formula; space group; case; functional; remark; result
the reaction cyclo[C(CHCH)CCHCHCHCH]* + O* → cyclo[C(CCH)CCHCHCHCH]* + OH* on Ru(10-15); -; -; harmonic transition-state theory on rev-vdW-DF2; this method missed its lab check on barriers; "lg(kf/s⁻¹) at 200 °C, site-normalised, unit coverages -0.2; lg(kf/s⁻¹) at 300 °C, site-normalised, unit coverages 2.2; lg(kf/s⁻¹) at 400 °C, site-normalised, unit coverages 3.8; log10 of the reverse rate constant in s⁻¹ at 300 °C, per site at unit coverages 1.7"
amorphous SiO2 on monolayer MoS2; -; "Si atom (bonded to 4 O at 1.60 to 1.69 Å; 1.7 Å from the defect's centre; 1.8 Å into the amorphous SiO2 from the interface) at an O dangling bond (backed by one Si) (charge +1; 0.3 Å into the amorphous SiO2 from the interface) in a stack"; HSE06 ΔSCF on HSE06+D3(BJ) geometries; "atoms' shifts narrowly missed their lab check; one small model of the interface; atoms move off their sites; the frozen core made Si's shifts 12% too large in test molecules"; Si 2p core-level shift (CLS) referenced to the same atom in the defect-free cell 1.16 eV
amorphous Al2O3 with 7.2 OH/nm²; -; "reaction AlMe3 → AlMe2* + Me* (AlMe3 = trimethylaluminium) at a full inhibitor layer of bis(dimethylamino)dimethylsilane (bound by SiMe2(NMe2)2 + H* → SiC4H12N* + C2H7N; 1.8 per nm²), supercell area of 1.11 nm²"; ωB97M-V//r2SCAN+rVV10; "not checked against measurements; one patch of a glass that a learned potential made; the slab has a lower form"; reaction energy from the separated reactants to the adsorbed products -0.77 eV
dissociative splitting of P2(ads) to 2 P(ads) over Si-terminated TaSi2 (10-12); -; -; harmonic transition-state theory on optB88-vdW//rev-vdW-DF2; the same calculation in rev-vdW-DF2 missed its lab check on barriers; log10 of the reverse rate constant in s⁻¹ at 300 °C, per site at unit coverages 6.8
SrTiO3 (perovskite, 4 f.u.) with Y-for-Ti substitution (×1) and interstitial H (×1); -; stress-free P1 cell, most stable ordering found, pseudocubic frame with a ≤ b ≤ c; PBEsol; "not checked against measurements; the cell is polar, so this may be a frozen ferroelectric's response; omits the quantum motion that keeps real SrTiO3 non-polar; includes local shifts around the defects"; formal-charge ionic polarization 16.5 μC cm⁻²
gas-phase formation of RhH(CO)2 and AlH2(CH2CHCH2) from Rh(CH2CHCH2)(CO)2 and AlH3 via ligand exchange; -; -; transition-state theory with Eckart tunneling on PW6B95-D3(BJ)//ωB97X-D3(BJ); "not checked against measurements; in ωB97M-V at 300 °C it's limited by the products' separation, so only an upper bound; overstated, as the saddle lies below the reactants"; "common logarithm of the high-pressure limiting rate coefficient in cm³ molecule⁻¹ s⁻¹ at 100 °C -18.8; common logarithm of the high-pressure limiting rate coefficient in cm³ molecule⁻¹ s⁻¹ at 200 °C -16.2; common logarithm of the high-pressure limiting rate coefficient in cm³ molecule⁻¹ s⁻¹ at 300 °C -14.5; common logarithm of the high-pressure limiting rate coefficient in cm³ molecule⁻¹ s⁻¹ at 400 °C -13.3"
Ga dangling bond (backed by two As and one O) with Mg in place of the Ga near the interface of Al2O3 on Ga-terminated GaAs(001); -; depth 0.7 Å in GaAs from interface 1, upper cation-terminated GaAs(001)/Al2O3 interface; HSE06; "one site in one model; the defect moves or rebonds away from this site"; "net spin magnetic moment in charge state 0 0.00 Bohr magnetons; d_min of the Mg atom (bond to O, q = 0) 1.953 Å; intrinsic atomic orbital (IAO) partial charge of Mg in charge state 0 1.61 e"
(111)-oriented Al3Sc–N–Al3Sc sandwich with AuCu3-type leads and 3.5 interlayer atoms per nm²; -; layers from bottom to top, close-packed rows in parallel, the two leads related by a twin; RPBE; "the same calculation in r2SCAN missed its lab check; an idealized interface"; work of separation for the easiest cleavage plane 1.95 J m-2
InGaZnO4; P2/m, No. 10; nearest-neighbor Sn_In–Zn_Ga pair, Ga/Zn row ordering, q = 0, In site with 6 In–O bonds of 2.17–2.23 Å; r2SCAN; such values missed their lab check; "O 1s initial-state CLS (binding-energy scale, perfect-crystal reference) of one atom at a distance of 1.0 Å from the defect centre 0.12 eV; O 1s initial-state CLS (binding-energy scale, perfect-crystal reference) of one atom at a distance of 2.2 Å from the defect centre -0.44 eV; initial-state chemical shift of the O 1s binding energy with respect to the defect-free host, averaged over 2 atoms located 2.5 Å from the center of the defect 0.41 eV; initial-state chemical shift of the O 1s binding energy with respect to the defect-free host, averaged over 2 atoms located 3.0 Å from the center of the defect 0.38 eV; initial-state chemical shift of the O 1s binding energy with respect to the defect-free host, averaged over 2 atoms located 3.1 Å from the center of the defect -0.46 eV; O 1s initial-state CLS (binding-energy scale, perfect-crystal reference) of one atom at a distance of 3.8 Å from the defect centre 0.40 eV"
tetragonal HfO2 (P42/nmc) whose cation sites are 3.12% Y and 3.12% Gd and whose O sites are 1.56% vacant for charge compensation; -; fully relaxed, single Hf30YGdO63 SQS; LDA; not checked against measurements; "minimum pseudocubic lattice parameter 5.022 Å; middle pseudocubic lattice parameter 5.033 Å; long-axis lattice parameter of the pseudocubic cell 5.084 Å"
β-Ga2O3; -; P_Ga defect, tetrahedrally coordinated Ga site, q = +2, without scattering by free carriers, orientation-averaged; PBEsol (partly with r2SCAN force constants) + T-matrix and Boltzmann transport; "the same calculation in r2SCAN missed its lab check on dopants that give free carriers; the defect's scattering is probably a little low"; defect concentration giving ΔκL/κL,0 = −10% at 300 K 5.8e+19 cm⁻³
Mo(PF)F* → MoF* + PF* on Mo(110); -; -; rev-vdW-DF2; this method puts whole depositions too far uphill; reaction energy for separately adsorbed reactants and products 0.15 eV
gas-phase dissociative electron attachment e⁻ + LaH(vinyl)2 → LaH(vinyl)⁻ + C2H3; -; -; PBE0-D3(BJ)//ωB97X-D3(BJ); not checked against measurements; minimum energy thermochemically required for the reaction at 0 K 2.68 eV
overlayer of H atoms on TiSi(210) (Si termination, b < c < a); -; A = 0.97 nm²; rev-vdW-DF2; -; "work function for an areal density of 23.6 adsorbates per nm² 4.60 eV; mean net charge per adsorbate from Bader analysis, coverage 23.6 per nm² -0.56 e"
bare Cu(111) slab; -; O atom (bonded to 3 Cu of the surface) of the adsorbed product of the step RuO4 → RuO3* + O*, surface coverage 1.14 nm⁻²; PBEsol ΔSCF on r2SCAN+rVV10 geometries; "its lab check passed, but had no case like this; the product may have lower forms"; Fermi-referenced O 1s XPS binding energy calibrated to a single measured peak 529.06 eV
V_O+H complex in a-GaZnO with Ga:Zn = 1:2; -; -1 charge state, H–Zn bond lengths 1.62 Å and 1.85 Å, shortest H···O distance 2.64 Å; r2SCAN; "a learned potential made the glass; this method's wavenumbers just missed their lab check"; "maximum harmonic vibrational wavenumber of H 1561 cm⁻¹; Bader charge on H -0.43 e"
Mo_3 cluster supported on a MoSe2 monolayer; -; unreacted with the surface; rev-vdW-DF2; "the same calculation in r2SCAN+rVV10 missed its lab check; rests on an intact structure that is metastable against reacting with the surface; the flat form isn't level"; energy of the heaped or upright form less the flat-lying form 0.02 eV
breaking of the Ge-Te bond in a cluster model of GeTe, GeH2(OH)-TeGeH3, on reaction with H3PO4 in the aqueous phase; -; microsolvated by 3 additional H2O, c(etchant) = 1 mol/L, direct path without an adduct; LC-ωPBE-D3(BJ)/SMD//B3LYP-D4; this method missed its lab check; "Gibbs energy change ΔG for forming the prereaction complex from the separated reactants at 25 °C 14.1 kJ/mol; Gibbs free energy of the product complex relative to the separated reactants at 25 °C 55.7 kJ/mol"
amorphous Si3N4 with 4.3 NH2 and 4.3 NH per nm²; -; "reaction [C8H17O3P]H* + RuO4 → [C8H17O3P]ORuO2(OH)* at a full inhibitor layer of octylphosphonic acid (bound by OctPO3H2 + NH2* → PC8H18O3* + NH3; 4.3 per nm²), less one molecule per cell,, 1.16 nm² cell"; HSE06-D3(BJ)//r2SCAN+rVV10; "not checked against measurements; its edge-sharing tetrahedra may be unusually reactive; one patch of a glass that a learned potential made; the reference layer relaxed to a lower form; the slab has a lower form"; reaction energy from the separated reactants to the adsorbed products -2.01 eV
carbon-bridged OSG (SiCOH) with bridging CH2:O = 1:3 (model Si32C16O48H32); -; one H2 molecule, energetically preferred site in one glass model, centered 2.84 Å from the nearest atom of the unperturbed network, closest approach H–H at 2.79 Å; r2SCAN on r2SCAN+rVV10 geometries; "not checked against measurements; the glass is a bond-switching model"; E(host + dissolved gas) − E(host) − E(free gas) -0.03 eV
C; Fd-3m, No. 227; C_i defect, charge state -2; r2SCAN; such values missed their lab check; "C 1s initial-state CLS (binding-energy scale, perfect-crystal reference) of one atom at a distance of 0.0 Å from the defect centre -3.96 eV; C 1s initial-state CLS (binding-energy scale, perfect-crystal reference) of one atom at a distance of 1.3 Å from the defect centre -6.58 eV; C 1s initial-state CLS (binding-energy scale, perfect-crystal reference) of one atom at a distance of 1.4 Å from the defect centre -2.21 eV; C 1s initial-state CLS (binding-energy scale, perfect-crystal reference) of one atom at a distance of 1.5 Å from the defect centre -2.19 eV; C 1s initial-state CLS (binding-energy scale, perfect-crystal reference) of one atom at a distance of 1.6 Å from the defect centre -2.29 eV; C 1s initial-state CLS (binding-energy scale, perfect-crystal reference) of one atom at a distance of 2.0 Å from the defect centre -2.85 eV"
N solute at the Σ9 (221)[1-10] STGB in fcc Ir; -; at interstitial sites, 2.25 atoms nm⁻² of solute; PBEsol + Landauer transport; "the same calculation in r2SCAN missed its lab check on pure metals' clean boundaries; may not be converged"; "added area-specific resistance vs. the undoped boundary 0.051 fΩ m²; Sharvin-corrected specific resistance 0.661 fΩ m²; mean electron reflectivity 56.6 %; Landauer conductance per unit area 0.8569 ×10¹⁵ S/m²"
gaseous Sn(NEtMe)3; -; name: tris(ethylmethylamido)tin; ωB97M-V//ωB97X-D3(BJ); -; E(anion, optimized) − E(anion, neutral geometry) -0.76 eV
Pb2ZrTiO6; R3m, No. 160; W_i defect; G0W0@r2SCAN + r2SCAN relaxation energies; "a lower state may be missing; spin-orbit coupling matters here, and is left out; less sure for a partly filled d or f shell; a charge may not be stable; the host's gap is unsure; not converged with the cell's size; not checked against measurements"; charge-state transition level (4+/3+) referenced to the VBM 2.61 eV
gaseous SiMe2(NHSiMe3); -; name: dimethyl(trimethylsilylamido)silicon; ωB97M-V without VV10//ωB97X-D3(BJ); -; permanent dipole moment (PDM) 0.86 D
amorphous HfO2 with 6.7 OH/nm²; -; "(cyclopentadienyl)tris(dimethylamido)hafnium adsorbed on a full inhibitor layer of (dimethylamino)trimethylsilane (bound by SiMe3(NMe2) + H* → SiC3H9* + C2H7N; 2.5 per nm²), supercell area of 1.19 nm²"; r2SCAN+rVV10; "not checked against measurements; one patch of a glass that a learned potential made"; E_ads of the molecule (negative = bound) -0.86 eV
bare NiO(100) surface; -; reaction NiCl2(NMe3)* + NMe3(g) → NiCl2(NMe3)2* at a top Ni atom (originally bonded to 5 O), cell area 1.38 nm²; rev-vdW-DF2//r2SCAN+rVV10; not checked against measurements; reaction energy of the ligand's uptake -0.29 eV
gas-phase ion-pair formation e⁻ + SnH2(NMe3) → SnH2⁻ + NMe3⁺ + e⁻; -; -; r2SCAN-D4//ωB97X-D3(BJ); not checked against measurements; minimum energy thermochemically required for the reaction at 0 K 7.21 eV
excess Mo atom dissolved in fluorosilicate glass (SiOF) at 7% F; -; electron chemical potential at midgap; DD-PBE0 on r2SCAN geometries; "not checked against measurements; the glass is a bond-switching model"; thermodynamically stable charge state 1 e
(101) surface of α-cristobalite SiO2 with a single-silanol density of 4.9 nm⁻²; -; etch step (*O)3Si(NH2) + HF(g) + H2O(g) → (*O)3SiF + H2O(g) + NH3(g) (HF replacing NH2, with H2O as the proton's relay), in-plane cell area of 1.63 nm²; r2SCAN+rVV10; -; "energy of the highest occupied state of the initial slab, referenced to vacuum -7.45 eV; energy of the lowest unoccupied state of the initial slab, referenced to vacuum -1.41 eV; slab HOMO energy vs. vacuum after reaction, with any gas-phase product removed -8.20 eV; vacuum-aligned lowest unoccupied level of the product slab, free of gaseous products -1.60 eV"
bare Co(0001) surface relative to amorphous SiO2 with 4.1 OH nm⁻²; -; "initial uptake of MoCl5 after the inhibitor (dimethylamino)trimethylsilane (100 Pa; a layer with a one-molecule gap in each cell wherever it stays), precursor partial pressure 10 Pa"; transition-state theory on rev-vdW-DF2//r2SCAN+rVV10 (no better than guessing on published processes); "this method missed its lab check on sticking probabilities; first steps on ideal surfaces, not a film's selectivity; one patch of a glass that a learned potential made; the slab has a lower form; this approach missed its lab check on selectivity; uptake on Co(0001) is rough"; lg of the substrate-to-substrate uptake rate ratio, Co(0001) divided by SiO2, T = 250 °C 8.4
monoclinic (P21/c) Hf0.5Zr0.5O2 with La on 3.12% of the cation sites, Ga on 3.12% of the cation sites and compensating vacancies on 1.56% of the O sites; -; stress-free, one quasi-random Hf15Zr15LaGaO63 cell; r2SCAN; -; "mean static relative permittivity at constant strain 19.6; smallest principal component of the clamped static dielectric tensor 16.6; middle principal static relative permittivity at fixed strain 20.5; largest principal static dielectric constant at fixed strain 21.6"